Calculated properties

DFT-LDA run on MgCdSi2P4 [No. 82] (remark: doubtful: it includes the strain energy of another functional's geometry) finished: mixing energy relative to CdSiP2 and MgSiP2 in the I-42d structure = -2.386 meV/atom